## In4AlPSb4 [R3m], on the lattice of Ga4AlPSb4
DFT (r2SCAN) results
mean nearest-neighbour distance: 2.567 Å
average of the 4 shortest interatomic distances from the In site: 2.622 Å

## CdAg2ZrS4 [I-4], on the lattice of CdAg2TiS4
DFT (r2SCAN) results
mean nearest-neighbour distance: 2.440 Å
average of the 4 shortest interatomic distances from the Zr site: 2.404 Å

## CoMoCu [P4/nmm], lattice fixed to that of TiMoCu
DFT (r2SCAN) results
mean nearest-neighbour distance: 2.567 Å
average of the 9 shortest interatomic distances from the Co site: 2.669 Å

## Ni3Zn3Si [R-3m], lattice fixed to that of Ni3Zn3Ga
DFT (r2SCAN) results
mean nearest-neighbour distance: 2.444 Å
average of the 6 shortest interatomic distances from the Si site: 2.444 Å